Computed values

CrP2O7 (space group P21/c, #14) by r2SCAN+U → effective electron mass in the b direction 1.2 m_0, effective mass mn* for electrons 2° away from the a axis 1.3 m_0, electron effective mass at 2° from the normal to the ab plane 7.9 m_0
C30H44S4 (space group P-1) by r2SCAN+rVV10 → effective mass mn* for electrons 3° away from the a axis 6.4 m_0, effective electron mass at 4° to the c direction 36 m_0